Simulation summary

| Crystal | Symmetry | System | Theory | Remark | Result |
|---|---|---|---|---|---|
| Ga7AlAs8 | Cmm2 | Si substituting for As (site 1 of 4), 1 in 16 | hybrid DFT (HSE06) | - | theoretical widest gap near the Fermi level 1.435 eV; theoretical gap between filled and empty levels 0.000 eV |
| trigonal Ta2NbC3(10-10) slab | P-3m1 | 5.4 Å film | MS1 | - | work function 4.1 eV |
| Si2CN4 | Pc | V substituting for Si, 1 in 8 | DFT (PBEsol) | doubtful: it relaxed to a cell whose proportions differ from the given one's by over 8% | net spin moment of the cell 1 μB; largest spin moment on one atom 0.692 μB |
| orthorhombic Al2GeO5 | Cmcm | - | vdW-DF3-opt2 | - | hole mass (harmonic mean over directions) 2.212 m_e |
| HfZr3Ir4Sn4 | Pm | - | MS-PBEl | doubtful: it includes the strain energy of another functional's geometry | energy of formation -0.6 eV per atom |
| Y2FeAl2Ga4 | I4/mmm | - | PBEsol+DMFT | - | theoretical band gap 0.0 eV |
| MgZrN2 | I41/amd | (101) surface, 16.0 Å film | DFT (r2SCAN) | - | surface energy 1.6 J/m² |
| stannite-type Cu2HgSnS4 | - | Te(Sn) defect, 1 in 5 | DFT (r2SCAN) | - | lattice constant a 5.573 Å; lattice constant c 11.07 Å; mean distance from the doped site to its 4 nearest neighbours 2.618 Å; change in volume per atom 0.767 % |
| monoclinic LaAg5Zn7 | C2 | V(Zn)^0 defect (next to 4 Ag, 2 La and 6 Zn), 26-atom cell, from the pure elements | DFT (PBEsol) | - | defect formation energy 0.7 eV |
| monoclinic MnNiSe3S | Cm | - | rev-vdW-DF2 | - | density 5.832 g/cm³; mean distance to the nearest neighbour 2.350 Å; lattice constant a 11.92 Å; lattice constant b 3.483 Å; lattice constant c 6.084 Å; β of the conventional cell 120.4 ° |
| rhombohedral Mg4Au3As | R-3m | Cd(Au) defect (14-fold site), 1 in 12 | HSE12s | - | density of states within about 0.4 eV of the Fermi level 0.249 states/eV per atom |
| Hg3ZnTe4 | R3m | Ga substituting for Hg (site 3 of 3), 1 in 12 | hybrid DFT (HSE06) | - | theoretical gap between filled and empty levels 0.000 eV |